Calculated properties

According to r2SCAN, an extra Co atom in amorphous ZrSiO4 (charge 0, mean over cells) (remark: a learned potential made the glass; charge or spin leaves the guest in some cells) has a Bader charge of Co (at the transition state of migration) of 0.59 e, a net spin moment (at the transition state of migration) of 1 μB, a distance from Co to its nearest atom (at the transition state of migration) of 1.91 Å and a strain energy of the glass (at the transition state of migration) of 1.09 eV.

According to r2SCAN on r2SCAN+rVV10 geometries, a surface Co atom (bonded to 9 Co, and to N of the adsorbate; 0.1 Å above the adsorbate-free surface's top heavy atom; one of 3 alike) beside the adsorbed product of the step NMe2* → NMe* + CH3* (earlier: NMe2 is adsorbed alone) on bare Co(0001) (coverage 1.19 per nm²) (remark: the product may have lower forms) has a Bader charge of Co (ground state) of 0.19 e, a Bader charge of Co (with the core hole, counting its charge) of 0.05 e, a local spin moment of Co (ground state) of 1.80 μB and a local spin moment of Co (with the core hole) of 0.44 μB.

At the r2SCAN level, a single Co interstitial in amorphous SiO2 containing one OH group for every six Si atoms (for q = 0, averaged over cells with only the lowest-energy site of each counted) (remark: the glass is a bond-switching model) shows a Bader charge of Co of 1.26 e and a net spin moment of 3 μB.

At the r2SCAN on r2SCAN+rVV10 geometries level, a Co atom (in C2CoO2; bonded to 2 C, and to 2 O of the surface) of the adsorbed product of the step O-H* + CoCp(CO)2 → O-Co(CO)2* + CpH on hydroxylated α-Al2O3(0001), with 15.3 bridging OH per nm² (coverage 0.73 per nm²) (remark: the product may have lower forms; less sure, as electrons probably drifted into a level that the hole pulls down) shows a Bader charge of Co (with the core hole, counting its charge) of 0.73 e and an adsorbate's gain of Bader electrons with the core hole (which overstates the charge transfer) of 0.46.

At the r2SCAN level, an extra Co atom in borophosphosilicate glass at a 3:2:14 ratio of B to P to Si (for q = +2, averaged over cells with only the lowest-energy site of each counted) (remark: the glass is a bond-switching model) shows a Bader charge of Co of 1.45 e and a net spin moment of 3 μB.

According to r2SCAN, a substitutional Co impurity at the Zr site in ZrSi2 in No. 63 has a Bader charge of Co of -0.63 e, a magnetic moment of Co of 0 μB, a relaxation volume of -6.1 Å³ and a shortest Co-Si distance of 2.17 Å.

According to r2SCAN, Co in an interstitial position in TiSi2 in No. 63 has a Bader charge of Co of -2.06 e, a magnetic moment of Co of 0 μB, a relaxation volume of 13.2 Å³ and a shortest Co-Si distance of 2.10 Å.

At the r2SCAN on r2SCAN+rVV10 geometries level, a Co atom (bonded to 5 C and Co; one of 2 alike) of intact adsorbed dicobalt hexacarbonyl tert-butylacetylene on bare monoclinic HfO2(-111) (coverage 0.76 per nm²) (remark: at best metastable, as a reacted form is lower) shows a Bader charge of Co (ground state) of 0.60 e, a Bader charge of Co (with the core hole, counting its charge) of 0.41 e, an adsorbate's gain of Bader electrons with the core hole (which overstates the charge transfer) of 0.15 and a range of the initial-state Co 2p3/2 shifts over the like atoms (highest less lowest) of 0.16 eV.